Task: estimate the harmonic transition-state theory on RPBE//rev-vdW-DF2 result for the reaction Al(C2H5)(EtCp)* → Al(C2H5)* + (EtCp)* on Al-terminated NiAl(100) (remark: an adsorbate's ring lies on the surface, and has nearly left its metal; no saddle, as the path falls straight to the products).
Answer: log10 k<sub>f</sub>(200 °C) in s⁻¹ 12.8, log10 k<sub>f</sub>(300 °C) in s⁻¹ 12.8 and log10 k<sub>f</sub>(400 °C) in s⁻¹ 12.9

Task: estimate the harmonic transition-state theory on RPBE//rev-vdW-DF2 result for the reaction Zr(CH3CH(CH2)CH3)Cl3* + H* → ZrCl3* + CH3CH(CH3)CH3* on Al-terminated D023-ZrAl3(110).
Answer: log10 k<sub>fwd</sub> (s⁻¹ per site, unit coverages) at 200 °C 7.5, log10 k<sub>fwd</sub> (s⁻¹ per site, unit coverages) at 300 °C 8.6, log10 k<sub>fwd</sub> (s⁻¹ per site, unit coverages) at 400 °C 9.4 and base-10 logarithm of the per-site reverse rate constant in s⁻¹ at 300 °C and unit coverages 4.5

Task: estimate the harmonic transition-state theory on rev-vdW-DF2 result for the elementary step BH<sub>3</sub>* → BH<sub>2</sub>* + H* on B-covered Ru(0001) with 23.6 preadsorbed B atoms per nm² (lateral cell area: 1.02 nm²) (remark: this method missed its lab check on clean surfaces' barriers; the surface itself rearranges; the layer rearranges into a lower form than its reference; the layer has a lower arrangement that the search missed; the saddle has no imaginary mode on a rigid slab; counts from the reactant's rearranged layer; the top may be too high, as its layer is in a higher form than the reactant's; the search may have missed a lower arrangement of the layer).
Answer: log10 k<sub>f</sub>(200 °C) in s⁻¹ 9.5, log10 k<sub>f</sub>(300 °C) in s⁻¹ 10.1 and log10 k<sub>f</sub>(400 °C) in s⁻¹ 10.5

Q: What does harmonic transition-state theory on r²SCAN+rVV10//rev-vdW-DF2 give for the reaction Rh(MeCp)(chd)* → Rh(cyclo[CH2CHCHCHCHCH])(MeCp)* + H* on Rh(100) (chd: 1,3-cyclohexadiene) (remark: the same calculation in rev-vdW-DF2 missed its lab check on barriers; an adsorbed state has a lower form, perhaps behind a barrier; a lower path, on which other bonds change too, may exist)?
A: The log10 k<sub>f</sub>(200 °C) in s⁻¹ is 4.8, the log10 k<sub>f</sub>(300 °C) in s⁻¹ is 6.2 and the log10 k<sub>f</sub>(400 °C) in s⁻¹ is 7.1.